compound & symmetry & system & method & cleavage energy [J/m2] \\
\hline
InClBr2 & P1 & sheet, 1 layer & rVV10 & 0.22 \\